Calculated properties

Within HISS+SOC, triclinic F<sub>3</sub>GaRb (P-1, no. 2) is found to have a calculated energy band gap of 6.85 eV.
The neutral V<sub>Cu</sub> defect (site 3 of 3) in rhombohedral Cu<sub>5</sub>Rh<sub>3</sub> (R-3m, no. 166) (32-atom cell, Rh-rich) was studied in vdW-DF-C09 (remark: doubtful: it includes the strain energy of another functional's geometry), where its formation energy E<sub>f</sub> equals 1.81 eV.
MgYPd (P-62m) was studied in DFT-PBEsol, where its E<sub>f</sub> equals -0.67 eV atom⁻¹.
Cu4Zn2Sn2Se3STe4 (Cm) was studied in PET-MAD-S 1.6 (machine-learned potential), where its Voigt–Reuss–Hill shear modulus equals 23.34 GPa, its Hill Young's modulus E<sub>H</sub> equals 61.37 GPa, its maximum zone-centre vibrational frequency of the computational cell equals 272.1 cm^-1, its formation energy referenced to the Fmm2 phases of Cu<sub>2</sub>ZnSnSe<sub>2</sub>Te<sub>2</sub> and Cu<sub>2</sub>ZnSnS<sub>2</sub>Te<sub>2</sub> equals 0.288 meV/atom, its Poisson's ratio ν<sub>H</sub> in the Hill approximation equals 0.315 and its longitudinal sound velocity v<sub>l</sub> (polycrystalline) equals 3.884 km/s.